{"formula": "amorphous InGaZnO4 cooled from the melt at 3 K/ps", "case": "In atom (bonded to 5 O; 3.17 Å from the defect) at an O vacancy holding two H (charge 0; as two H on metals; the missing O was bonded to 1 In, 1 Ga and 1 Zn; nearest metals Zn at 2.1 Å, In at 2.1 Å, Zn at 2.7 Å, Ga at 3.0 Å and Ga at 3.1 Å)", "xc": "r2SCAN", "remark": "not checked against measurements; a learned potential made the glass; with the core hole its sign may differ", "initial-state In 1s binding-energy shift (relative to its element's mean in the defect-free film) [eV]": -0.08, "initial-state In 1s binding-energy shift (relative to the same atom without the defect) [eV]": -0.03}